DFT results

Within UppASD on a fit to orders in HSE06, SrFe2O4 (P21) (couplings: orders-hse06, transition: Néel, kelvin: 300) is found to have a frequency of the highest-energy spin-wave excitations at 300 K of 26.3 THz, a linewidth of the highest spin-wave mode at T = 300 K of 1.3 THz and a Néel temperature TN adopted in atomistic spin dynamics (ASD) of 969 K.
Within UppASD on a fit to orders in HSE06, RbAgFeF6 (Pnma) (couplings: orders-hse06, transition: Néel, kelvin: 300) is found to have a frequency of the highest-energy spin-wave excitations at 300 K of 76.3 THz, a linewidth of the highest spin-wave mode at T = 300 K of 5.8 THz and a Néel temperature TN adopted in atomistic spin dynamics (ASD) of 684 K.
SrLaFeMoO6 (P-42c) (couplings: orders-hse06, transition: Néel, kelvin: 300) was studied in UppASD on a fit to orders in HSE06, where its frequency of the highest-energy spin-wave excitations at 300 K equals 39.3 THz, its linewidth of the highest spin-wave mode at T = 300 K equals 4.4 THz and its Néel temperature TN adopted in atomistic spin dynamics (ASD) equals 481 K.